Sb2STe2 in R3m, nanosheet, 2-layer | PET-OMAD-S+D3(BJ) (machine-learned potential) | cleavage energy 0.8 J m⁻²
MoTeSe in C2/m, nanosheet, 2-layer | LDA | cleavage energy 0.2 J m⁻²
Bi2Sb2S3Te3 in C2/m, nanosheet, 2-layer | PBE+D3(BJ) | cleavage energy 0.4 J m⁻²
MoWS2Se2 in Cm, nanosheet, 1L | PET-OMat-S+D3(BJ) (machine-learned potential) | cleavage energy 0.5 J m⁻²
SnSSe in C2/m, nanosheet, 1L | PET-MAD-S 1.6+D3(BJ) (machine-learned potential) | cleavage energy 0.3 J m⁻²
Bi2Te3 in R-3m, sheet, 2 layers | PBE+D3 | cleavage energy 0.4 J m⁻²
BiSb3Se2Te4 in Pm, nanosheet, 2-layer | PET-OMat-S+D3(BJ) (machine-learned potential) | cleavage energy 0.4 J m⁻²
As2Se3 in C2/m, nanosheet, 4-layer | SevenNet-l3i5+D3(BJ) (machine-learned potential) | cleavage energy 0.4 J m⁻²
Sn2NBr in Pmn2_1, nanosheet, 1L | PBE+D3(BJ) | cleavage energy 0.3 J m⁻²
Mo2S3Se in Cm, sheet, 1 layer | PET-OMat-S+D3(BJ) (machine-learned potential) | cleavage energy 0.5 J m⁻²
As2Te3 in C2/m, sheet, 3 layers | LDA | cleavage energy 0.4 J m⁻²
MoSSe in Imm2, nanosheet, 1L | PBE+D3(BJ) | cleavage energy 0.5 J m⁻²
nickel titanium chloride NiTiCl6 in R3, nanosheet, 2-layer | rev-vdW-DF2 | cleavage energy 0.2 J m⁻²
r-BN in R3m, nanosheet, 1L | r2SCAN+rVV10 | cleavage energy 0.4 J m⁻²
Ge2Sb2Se5 in P-3m1, nanosheet, 2-layer | rev-vdW-DF2 | cleavage energy 0.3 J m⁻²
Au2SO4 in Fddd, nanosheet, 1L | MACE-MPA-0+D3(BJ) (machine-learned potential) | cleavage energy 0.2 J m⁻²
WMo2S2Se4 in Cm, sheet, 1 layer | PBE+D3(BJ) | cleavage energy 0.5 J m⁻²
Pt3SSe5 in Cm, nanosheet, 2-layer | LDA | cleavage energy 0.5 J m⁻²
ordered W0.5Mo0.5O3 in Pmc2_1, nanosheet, 2-layer | PBE (remark: doubtful: it includes the strain energy of another functional's geometry) | cleavage energy -0.1 J m⁻²
Hf3S4Se2 in C2/m, nanosheet, 2-layer | PET-MAD-S 1.6+D3(BJ) (machine-learned potential) | cleavage energy 0.3 J m⁻²
MnS2 in P-1, sheet, 2 layers | r2SCAN+D3(BJ) | cleavage energy 0.4 J m⁻²
vanadium tin selenide VSnSe4 in P2/m, nanosheet, 1L | PBE+D3(BJ) | cleavage energy 0.5 J m⁻²
tin platinum sulfide SnPt2S6 in P-31m, nanosheet, 1L | optB88-vdW | cleavage energy 0.4 J m⁻²
ordered InSe0.75S0.25 in Cm, nanosheet, 2-layer | PBE+D3(BJ) | cleavage energy 0.3 J m⁻²